Simulation summary

- gas-phase reaction AsMe2F → AsMe2 + F: PBE0-D3(BJ) r(As-F), leaving ligand, reactant geometry 1.765 Å, total bond order to the leaving ligand (Wiberg-Mayer analysis) 0.66, inverse compliance constant of the breaking bond 368 N/m, Bader charge of the leaving ligand in the reactant -0.71 e, bond snapping energy (electronic, unrelaxed fragments) 448 kJ/mol